## LaAl₄ in No. 74
r2SCAN meta-GGA results
volume per atom: 20.9 Å³/atom